Calculated properties

compound, system, theory, remark, energy of reaction for infinitely separated reactants and products [eV]
bare (10-10)-oriented GaN substrate, "etch step *Ga + *NH2 + HCl(g) → *Ga-Cl + NH3(g) (HCl turning NH2 into NH3; once the site has reacted with 2 HCl), 0.99 nm² cell", r²SCAN+rVV10, not checked against measurements, 0.15